Computed values

rev-vdW-DF2 gives cyclo[CCCHCHCCHCHCH] adsorbed on Rh(100) a minimum adsorbate–surface C–Rh distance of 2.01 Å and a r_max(C–C), adsorbate-internal bonds of 1.47 Å.